Task: estimate the HSE06 hybrid DFT result for the complex formed by nitrogen substituting for oxygen and nitrogen substituting for oxygen (N(O)–N(O)) in zircon-type HfSiO4 (charge -1, spin 1/2, about C1 symmetry, nucleus: O with 1 Si at 1.63 Å and 2 Hf at 2.12 to 2.25 Å, 2.81 Å from the atom with the most spin) (remark: this charge is never the stable one).
Answer: principal component of A(¹⁷O) with the smallest absolute value -0.66 MHz, ¹⁷O HFC principal value Aii (second largest in magnitude) -0.78 MHz, largest-magnitude principal value of the ¹⁷O hyperfine tensor -9.11 MHz and core-polarization contribution to the ¹⁷O isotropic hyperfine coupling constant 2.05 MHz

Q: What does HSE06 hybrid DFT give for N on O's site next to a vacancy of Al in theta-Al2O3 (C2/m) (charge -1, spin 1/2, on the Al site with 4 O at a mean 1.77 Å and the O site with 3 Al at a mean 1.79 Å, about C1 symmetry, nucleus: O with 1 N at 1.35 Å and 1 Al at 1.95 Å, 1.35 Å from the atom with the most spin) (remark: this charge is never the stable one)?
A: The principal component of A(¹⁷O) with the smallest absolute value is 17.8 MHz, the ¹⁷O HFC principal value Aii (second largest in magnitude) is 20.2 MHz, the largest-magnitude principal value of the ¹⁷O hyperfine tensor is -145 MHz and the core-polarization contribution to the ¹⁷O isotropic hyperfine coupling constant is 44.6 MHz.

Q: What does HSE06 hybrid DFT give for the complex formed by a hydrogen interstitial and magnesium substituting for titanium (H(i)–Mg(Ti)) in anatase TiO2 (I41/amd, no. 141) (charge 0, spin 1/2, about Cs symmetry, nucleus: O with 3 Ti at 1.93 to 1.99 Å, 2.71 Å from the atom with the most spin, mean of 2 alike) (remark: this charge is never the stable one)?
A: The principal component of A(¹⁷O) with the smallest absolute value is -2.75 MHz, the ¹⁷O HFC principal value Aii (second largest in magnitude) is -2.92 MHz, the largest-magnitude principal value of the ¹⁷O hyperfine tensor is -21.7 MHz and the core-polarization contribution to the ¹⁷O isotropic hyperfine coupling constant is 5.18 MHz.

Task: estimate the HSE06 hybrid DFT result for Lu on Hf's site next to interstitial Li in monoclinic HfO2 (P21/c) (charge +1, spin 1/2, about C1 symmetry, nucleus: O with 3 Hf at 2.05 to 2.15 Å, 2.7 Å from the atom with the most spin).
Answer: principal component of A(¹⁷O) with the smallest absolute value 0.91 MHz, ¹⁷O HFC principal value Aii (second largest in magnitude) 1.13 MHz, largest-magnitude principal value of the ¹⁷O hyperfine tensor -23.1 MHz and core-polarization contribution to the ¹⁷O isotropic hyperfine coupling constant 6.70 MHz

Task: estimate the HSE06 hybrid DFT result for the complex formed by strontium substituting for hafnium and carbon substituting for oxygen (Sr(Hf)–C(O)) in ordered Hf0.5Zr0.5O2 (Pc, no. 7) (polar orthorhombic phase, Hf and Zr in alternate (001) planes, charge -1, spin 1/2, on the O site with 2 Hf and 1 Zr at a mean 2.11 Å, about C1 symmetry, nucleus: O with 2 Hf at 2.13 to 2.28 Å and 2 Zr at 2.18 to 2.20 Å, 2.62 Å from the atom with the most spin).
Answer: principal component of A(¹⁷O) with the smallest absolute value -10.3 MHz, ¹⁷O HFC principal value Aii (second largest in magnitude) -10.6 MHz, largest-magnitude principal value of the ¹⁷O hyperfine tensor -23.3 MHz and core-polarization contribution to the ¹⁷O isotropic hyperfine coupling constant 3.22 MHz

Task: estimate the HSE06 hybrid DFT result for yttrium substituting for zirconium (Y(Zr)) in m-ZrO2 (charge +1, spin 1, about C1 symmetry, nucleus: O with 3 Zr at 2.07 to 2.17 Å, 2.66 Å from the atom with the most spin) (remark: a lower, rearranged state exists).
Answer: principal component of A(¹⁷O) with the smallest absolute value 0.16 MHz, ¹⁷O HFC principal value Aii (second largest in magnitude) 0.25 MHz, largest-magnitude principal value of the ¹⁷O hyperfine tensor -14.8 MHz and core-polarization contribution to the ¹⁷O isotropic hyperfine coupling constant 4.19 MHz

Task: estimate the HSE06 hybrid DFT result for technetium substituting for titanium (Tc(Ti)) in tetragonal TiSrO3 (charge -1, spin 1, about C2h symmetry, nucleus: O with 2 Ti at 1.92 to 1.98 Å and 3 Sr at 2.74 to 2.78 Å, 4.39 Å from the atom with the most spin, mean of 4 alike) (remark: some of the distortion may be the host's own).
Answer: principal component of A(¹⁷O) with the smallest absolute value -0.29 MHz, ¹⁷O HFC principal value Aii (second largest in magnitude) -0.32 MHz, largest-magnitude principal value of the ¹⁷O hyperfine tensor -1.40 MHz and core-polarization contribution to the ¹⁷O isotropic hyperfine coupling constant 0.35 MHz

Q: What does HSE06 hybrid DFT give for copper substituting for yttrium (Cu(Y)) in bixbyite Y2O3 (charge +2, spin 1, on the Y site with 6 O at a mean 2.28 Å, about C1 symmetry, nucleus: O with 1 Cu at 1.90 Å and 3 Y at 2.30 to 2.51 Å, 2.94 Å from the atom with the most spin) (remark: a lower, rearranged state exists)?
A: The principal component of A(¹⁷O) with the smallest absolute value is 0.32 MHz, the ¹⁷O HFC principal value Aii (second largest in magnitude) is 0.42 MHz, the largest-magnitude principal value of the ¹⁷O hyperfine tensor is -9.07 MHz and the core-polarization contribution to the ¹⁷O isotropic hyperfine coupling constant is 2.56 MHz.

Task: estimate the HSE06 hybrid DFT result for W on Ge's site in rutile GeO2 (P42/mnm) (charge +1, spin 1/2, about D2h symmetry, nucleus: O with 2 Ge at 1.89 to 1.94 Å and 1 W at 1.94 Å, 1.94 Å from the atom with the most spin, mean of 4 alike).
Answer: principal component of A(¹⁷O) with the smallest absolute value -1.20 MHz, ¹⁷O HFC principal value Aii (second largest in magnitude) 5.85 MHz, largest-magnitude principal value of the ¹⁷O hyperfine tensor 9.07 MHz and core-polarization contribution to the ¹⁷O isotropic hyperfine coupling constant -1.25 MHz

Q: What does HSE06 hybrid DFT give for the complex formed by sodium substituting for magnesium and lithium substituting for magnesium (Na(Mg)–Li(Mg)) in cubic MgO (Fm-3m, no. 225) (charge -1, spin 1/2, about Cs symmetry, nucleus: O with 4 Mg at 2.03 to 2.16 Å and 1 Na at 2.26 Å, with the most spin) (remark: HSE06, which gave the structure, may spread the hole too far)?
A: The principal component of A(¹⁷O) with the smallest absolute value is 72.0 MHz, the ¹⁷O HFC principal value Aii (second largest in magnitude) is 72.4 MHz, the largest-magnitude principal value of the ¹⁷O hyperfine tensor is -252 MHz and the core-polarization contribution to the ¹⁷O isotropic hyperfine coupling constant is 90.8 MHz.

Q: What does HSE06 hybrid DFT give for the complex formed by lanthanum substituting for zirconium and lanthanum substituting for zirconium (La(Zr)–La(Zr)) in tetragonal ZrSiO4 (I41/amd, no. 141) (charge -1, spin 1/2, about Cs symmetry, nucleus: O with 1 Si at 1.61 Å, 1 Zr at 2.09 Å and 1 La at 2.49 Å, 4.53 Å from the atom with the most spin)?
A: The principal component of A(¹⁷O) with the smallest absolute value is 4.21 MHz, the ¹⁷O HFC principal value Aii (second largest in magnitude) is 4.53 MHz, the largest-magnitude principal value of the ¹⁷O hyperfine tensor is -22.8 MHz and the core-polarization contribution to the ¹⁷O isotropic hyperfine coupling constant is 7.66 MHz.

Task: estimate the HSE06 hybrid DFT result for cobalt substituting for lanthanum (Co(La)) in A-La2O3 (charge +3, spin 5/2, about Cs symmetry, nucleus: O with 1 Co at 1.79 Å and 3 La at 2.65 to 3.21 Å, 1.79 Å from the atom with the most spin) (remark: a lower, rearranged state exists).
Answer: principal component of A(¹⁷O) with the smallest absolute value -9.40 MHz, ¹⁷O HFC principal value Aii (second largest in magnitude) -15.7 MHz, largest-magnitude principal value of the ¹⁷O hyperfine tensor -16.9 MHz and core-polarization contribution to the ¹⁷O isotropic hyperfine coupling constant 13.2 MHz